DFT results

InLiCs2Cl6 in P4/mmm
functional: HSE06@PBE
calculated smallest direct gap: 2.544 eV

NbTaK2O6 in Fm-3m
functional: GGA-PBEsol
calculated smallest direct gap: 1.705 eV